Computed values

B2GP-PLYP-D3(BJ)//ωB97X-D3(BJ) predicts that the gas-phase dissociative ionization e⁻ + PMe2(NCO) → PMe2 + NCO⁺ + 2 e⁻ (remark: not checked against measurements) has a thermochemical threshold at 0 K of 15.66 eV.
PBE0-D3(BJ)//ωB97X-D3(BJ) gives Br-atom loss on electron ionization of gaseous MoBr2(CO) (products: MoBr(CO)⁺ + Br + 2 e⁻) (remark: not checked against measurements) a thermochemical threshold at 0 K of 10.99 eV.
B2GP-PLYP-D3(BJ)//ωB97X-D3(BJ) predicts that the gas-phase dissociative ionization e⁻ + TaF4(SMe) → TaF3(SMe)⁺ + F + 2 e⁻ (remark: not checked against measurements) has a thermochemical threshold at 0 K of 12.87 eV.
ωB97M-V//ωB97X-D3(BJ) predicts that the gas-phase dissociative ionization e⁻ + Sn(tBu) → Sn + tBu⁺ + 2 e⁻ (remark: not checked against measurements; an atom's spin-orbit lowering may be too small) has a thermochemical threshold at 0 K of 8.37 eV.
r2SCAN-D4//ωB97X-D3(BJ) predicts that the gas-phase ion-pair formation e⁻ + YEtCl2 → YCl2⁻ + C2H5⁺ + e⁻ (remark: not checked against measurements) has a thermochemical threshold at 0 K of 9.73 eV.
B2GP-PLYP-D3(BJ)//ωB97X-D3(BJ) predicts that the process YO(g) + e⁻ → Y(g) + O⁺(g) + 2e⁻ (remark: not checked against measurements; an atom's spin-orbit lowering may be too small) has a thermochemical threshold at 0 K of 20.87 eV.
PBE0-D3(BJ)//ωB97X-D3(BJ) predicts that the gas-phase dissociative ionization e⁻ + Ru(cod)(CO) → Ru(cod)⁺ + CO + 2 e⁻ (cod: 1,5-cyclooctadiene) (remark: not checked against measurements) has a thermochemical threshold at 0 K of 7.90 eV.
PBE0-D3(BJ)//ωB97X-D3(BJ) predicts that O-atom loss on electron ionization of gaseous RuO2F2 (products: RuOF2⁺ + O + 2 e⁻) (remark: not checked against measurements; a ground state's spin is unsure) has a thermochemical threshold at 0 K of 13.98 eV.
CCSD(T)//ωB97X-D3(BJ) predicts that the gas-phase dissociative ionization e⁻ + EtOH → C2H5 + OH⁺ + 2 e⁻ (parent molecule: ethanol) has a thermochemical threshold at 0 K of 16.88 eV.
B2GP-PLYP-D3(BJ)//ωB97X-D3(BJ) gives the gas-phase dissociative ionization e⁻ + GeMe(OMe)2 → GeMe(OMe) + OCH3⁺ (rearranged) + 2 e⁻ (remark: not checked against measurements) a thermochemical threshold at 0 K of 9.35 eV.
ωB97M-V//ωB97X-D3(BJ) gives the gas-phase ion-pair formation e⁻ + GaMe(iBu) → GaMe⁺ + iBu⁻ + e⁻ (remark: not checked against measurements) a thermochemical threshold at 0 K of 8.99 eV.
PBE0-D3(BJ)//ωB97X-D3(BJ) predicts that the gas-phase dissociative ionization e⁻ + VO(OiPr) → VO + OiPr⁺ (rearranged) + 2 e⁻ (remark: not checked against measurements) has a thermochemical threshold at 0 K of 9.45 eV.
r2SCAN-D4//ωB97X-D3(BJ) predicts that dissociative electron attachment to gas-phase IrCl(CO)2 yielding Cl⁻ and Ir(CO)2 (remark: not checked against measurements) has a thermochemical threshold at 0 K of 0.61 eV.
B2GP-PLYP-D3(BJ)//ωB97X-D3(BJ) predicts that ion-pair production in the gas phase (e + AlCl2(AsH3) → AsH3⁺ + AlCl2⁻ + e) (remark: not checked against measurements) has a thermochemical threshold at 0 K of 7.84 eV.
CCSD(T)//ωB97X-D3(BJ) predicts that the gas-phase dissociative electron attachment e⁻ + N2F4 → NF2⁻ + NF2 (parent molecule: tetrafluorohydrazine) (remark: not checked against measurements) has a thermochemical threshold at 0 K of -0.23 eV.
ωB97M-V//ωB97X-D3(BJ) predicts that ion-pair production in the gas phase (e + CF3COOH → HOCO⁺ + CF3⁻ + e) (parent molecule: trifluoroacetic acid) (remark: not checked against measurements) has a thermochemical threshold at 0 K of 10.05 eV.
CCSD(T)//ωB97X-D3(BJ) gives the fragmentation of gaseous Ir(NO) into Ir⁻ and NO upon electron attachment (remark: not checked against measurements; some of this molecule's thresholds have a large triples correction; includes a large, rough spin-orbit shift) a thermochemical threshold at 0 K of 1.26 eV.
ωB97M-V//ωB97X-D3(BJ) predicts that ion-pair production in the gas phase (e + Ru(CO)2(N2) → CO⁺ + Ru(CO)(N2)⁻ + e) (remark: not checked against measurements) has a thermochemical threshold at 0 K of 14.69 eV.
PBE0-D3(BJ)//ωB97X-D3(BJ) gives the gas-phase dissociative electron attachment e⁻ + HfCl(NMe2)3 → Hf(NMe2)3 + Cl⁻ (remark: not checked against measurements) a thermochemical threshold at 0 K of 2.08 eV.
r2SCAN-D4//ωB97X-D3(BJ) gives neutral loss of OH on electron ionization of gaseous MoCl5(OH) (products: MoCl5⁺ + OH + 2 e⁻) (remark: not checked against measurements) a thermochemical threshold at 0 K of 11.11 eV.
PBE0-D3(BJ)//ωB97X-D3(BJ) predicts that H-atom loss on electron ionization of gaseous MoH2F2 (products: MoHF2⁺ + H + 2 e⁻) (remark: not checked against measurements; a ground state's spin is unsure) has a thermochemical threshold at 0 K of 11.54 eV.
PBE0-D3(BJ)//ωB97X-D3(BJ) predicts that the gas-phase dissociative ionization e⁻ + SiCl3(NHtBu) → SiCl2(NHtBu)⁺ + Cl + 2 e⁻ (remark: not checked against measurements) has a thermochemical threshold at 0 K of 11.34 eV.
B2GP-PLYP-D3(BJ)//ωB97X-D3(BJ) gives dissociative electron attachment to gas-phase RhOF yielding F⁻ and RhO (remark: not checked against measurements) a thermochemical threshold at 0 K of 0.62 eV.
r2SCAN-D4//ωB97X-D3(BJ) gives the gas-phase dissociative ionization e⁻ + MeOCH2CH2OMe → CH3OCH2CH2O + CH3⁺ + 2 e⁻ (parent molecule: 1,2-dimethoxyethane) a thermochemical threshold at 0 K of 13.26 eV.